DFT results

We ran r2SCAN on CoAl (space group #221) (stretched along [100] with all other stress components relaxed to a constant 4 GPa hydrostatic pressure, stress and strain in excess of their hydrostatic values) (remark: run without spin, though a magnetic state lies lower at the highest stress) and found that its enthalpy change ΔH at a tensile strain of 1% is 0.9 meV per atom, its enthalpy change ΔH at a tensile strain of 2.5% is 5.5 meV per atom, its enthalpy change ΔH at a tensile strain of 5% is 19.8 meV per atom, its enthalpy change ΔH at a tensile strain of 7.5% is 40.3 meV per atom, its enthalpy change ΔH at a tensile strain of 10% is 65.5 meV per atom and its enthalpy change ΔH at a tensile strain of 12.5% is 94.6 meV per atom. When a free-standing (0001) nanofilm (thickness 1 nm) of Cu2Al3 (space group #164) ([1-100] transport at 300 K, 10 atomic layers, two Al-terminated surfaces with an as-cut outer Al–Cu interlayer distance of 0.95 Å) is calculated with RPBE on rescaled r2SCAN geometries (remark: not checked against measurements), the ballistic electrical conductance per unit transverse length is 10.7 G₀/nm, the ballistic conductance per unit area is 0.816 ×10¹⁵ S/m², the ballistic conductance per unit area normalised by its bulk value is 1.32 and the (σ/τ)/(σ/τ)_bulk at equal constant τ is 1.15. We ran RPBE//rev-vdW-DF2 on cyclo-CCH(O)CHCHCH adsorbed on Cu(111) (remark: the same calculation in rev-vdW-DF2 missed its lab check) and found that its E_form (ref. H2O(g), CH4(g), H2(g)) is 9.26 eV. We ran r2SCAN+rVV10 on the etch step *GaBr2 + Br2(g) → *GaBr2-Br + Br (on 1 As), where Br is shared with In (Br2 splitting its Br-Br bond; once the site has reacted with 2 Br2) on bare (110) facet of In0.5Ga0.5As (cell area 1.46 nm²) (remark: the alloy is an ordered stand-in; the reference surface relaxed to a lower form; the saddle covers only a later part of the step) and found that its ΔZPE‡ (relative to the start of the reaction path) is -0.01 eV and its zero-point energy correction to the transition-state energy, relative to the separated reactants is 0.01 eV. When a nearest-neighbor S_N–Li_Ga pair in GaN (charge 0, spin 1/2, about Cs symmetry, nucleus: Ga with 4 N at 1.92 to 1.97 Å, 1.97 Å from the atom with the most spin) is calculated with r2SCAN on HSE06 geometries (remark: the isotropic part lacks core polarization; in a test radical the isotropic part was over 25% off the all-electron value), the ⁶⁹Ga isotropic hyperfine coupling is -99.5 MHz and the anisotropic part (A∥ − a_iso)/2 of the ⁶⁹Ga hyperfine interaction is 2.55 MHz. We ran harmonic transition-state theory on r2SCAN+rVV10//rev-vdW-DF2 on Mo(NH3)Cl3* rearrangement to Mo(HCl)(NH2)Cl2* over Mo/N-terminated β-Mo2N(001) (remark: the same calculation in rev-vdW-DF2 missed its lab check on barriers; the barrier may be far too high, as the path may not begin at the reactant's lowest pose; only an estimate, as no saddle converged) and found that its lg(k_fwd/s⁻¹) at 200 °C is -3.7, its lg(k_fwd/s⁻¹) at 300 °C is -0.8, its lg(k_fwd/s⁻¹) at 400 °C is 1.2 and its lg(k_rev/s⁻¹) at 300 °C is 10.0. When an F atom (in CF; bonded to C) of reacted CF2 (split into CHFO (with OH from the slab, with no bond to the surface) and F (on Mg)) on hydroxylated MgO(111) (13.1 bridging OH/nm²) (adsorption density 1.09 nm⁻²) is calculated with HSE06 ΔSCF on r2SCAN+rVV10 geometries (remark: its lab check passed, but had no case like this; other products may be lower; less sure, as electrons probably drifted into a level that the hole pulls down), the E_B(F 1s) (adsorbate-free surface E_vac = 0, calibrated to one experimental line) is 690.95 eV. When silicon cluster SiH2(SiH3)-H: Si-H cleavage by aqueous F⁻ with NH4⁺ (explicit solvation by 3 extra waters, 1 molar etchant in preassociated form, associative channel) is calculated with ωB97M-V/SMD//B3LYP-D4 (remark: this method missed its lab check; the change with temperature is unreliable), the effective activation Gibbs energy at 80 °C (maximum rise above the lowest preceding minimum, reactants included) is 100.0 kJ mol⁻¹ and the log10(k_Eyring/s⁻¹) per bond at 80 °C with 1 mol/L pre-associated etchant is -1.9.